Computed values

r2SCAN meta-GGA run on Ni2AgCu5 (C2/m), +2% biaxial strain in the (010) plane (remark: doubtful) finished: E_strain = 7.796 meV per atom, mean in-plane stress σ_∥ (positive = tensile) = 5.202 GPa
CHGNet 0.3.0 (machine-learned potential) run on V2W3O12 (Pbcn) (remark: without LO-TO splitting) finished: highest phonon wavenumber at q = 0 (without LO–TO splitting) = 902 cm^-1
vdW-DF3-opt1 run on CClN (I4mm), at 1.5 GPa finished: m_e* = 1.12 m0
GW (G₀W₀@LDA) run on SrAuO2 (C2/m), -1.5% uniaxial strain along [010], other dimensions held finished: calculated electronic band gap = 3.06 eV
r2SCAN meta-GGA run on Sr2Ca2AsBiO (I4mm), +3% biaxial strain in the (110) plane finished: strain component in the direction normal to (110) = -1.010 %
MACE-MPA-0 (machine-learned potential) run on ordered In₀.₅Al₀.₅Bi (Pmn2₁, no. 31) finished: energy relative to the I4̄2d ordering = 4.699 meV per atom
PET-OMat-S (machine-learned potential) run on Ir₄P₄Se₃S (R3, no. 146) finished: atomic volume = 16.4 Å³ per atom
optPBE-vdW run on BaPb (P6₃/mmc, no. 194) (remark: doubtful) finished: density of states within about 0.2 eV of the Fermi energy = 1.324 states/eV per atom, average v_F = 3.419 10⁵ m/s